gaseous CCl2BrI, name: bromodichloroiodomethane by binary-encounter-Bethe (BEB) theory on Hartree-Fock orbitals with an ωB97M-V threshold (remark: not checked against measurements) → peak value of the total electron ionisation cross-section Q_ion 16.3 Å², peak position of the electron-impact ionization cross section 66 eV
gaseous B(allyl)Me2, name: (allyl)dimethylborane by binary-encounter-Bethe (BEB) theory on Hartree-Fock orbitals with an ωB97M-V threshold (remark: not checked against measurements) → peak value of the total electron ionisation cross-section Q_ion 15.1 Å², peak position of the electron-impact ionization cross section 74 eV
gaseous GaF2(NH2), name: amidodifluorogallium by binary-encounter-Bethe (BEB) theory on Hartree-Fock orbitals with an ωB97M-V threshold (remark: not checked against measurements) → peak value of the total electron ionisation cross-section Q_ion 6.71 Å², peak position of the electron-impact ionization cross section 106 eV
gaseous i-C3F7CN, name: heptafluoroisobutyronitrile by binary-encounter-Bethe (BEB) theory on Hartree-Fock orbitals with an ωB97M-V threshold → peak value of the total electron ionisation cross-section Q_ion 12.4 Å²